Computed values

With HSE06 hybrid DFT, we obtain for Pt on Si's site in diamond cubic Si (Fd-3m) (charge +1, 1 unpaired electron) (remark: rough, as its electronic state depends on the k-points) a distance between Pt and its 3 nearest Si neighbours of 2.36 Å, a k_stretch(Pt–Si) for the 3 nearest Si atoms of 7.2 eV/Å², a separation between platinum and its 4th closest neighboring silicon atom of 2.37 Å and a k_stretch(Pt–Si) for the 4th nearest Si of 7.7 eV/Å².
With DFT (PBEsol), we obtain for a Pt_Si center in beta-Si3N4 (P63/m) (charge -4, Pt relaxed off the site) a shortest Pt–Si distance among the neighbors of Pt and of its initial site of 2.28 Å, a stretching constant k(Pt–Si) for the nearest Si among atoms neighboring Pt or its starting site of 11.3 eV/Å², a platinum–silicon separation (2nd closest Si atom neighbouring Pt or its initial position) of 2.39 Å, a spring constant for stretching between platinum and the 2nd closest silicon atom adjacent to it or to its initial position of 5.6 eV/Å², a distance r(Pt–N) to the 4th nearest N (counting atoms neighbouring Pt or its site before relaxation) of 2.44 Å and a stretching constant k(Pt–N) for the 4th nearest N among atoms neighboring Pt or its starting site of 0.4 eV/Å².